DFT results

According to r²SCAN+SOC, Sn3PtIr2La3(10-10) surface (space group No. 189) (thickness t = 6.5 Å) has a DOS within ~0.2 eV of EF of 0.564 states/eV per atom.

According to PBEsol, the (100) surface of MoPt4 (space group I4/m) (6.2 Å film) has a DOS within ~0.2 eV of EF of 1.067 states/eV per atom.

According to r2SCAN, In2Au3Pd2(100) surface (space group No. 12) (thickness t = 8.6 Å) (remark: doubtful) has a DOS within ~0.2 eV of EF of 0.388 states/eV per atom.

At the TASK level, CuNi3Ti2(11-20) surface (space group No. 164) (thickness t = 4.1 Å) shows a DOS within ~0.2 eV of EF of 0.772 states/eV per atom.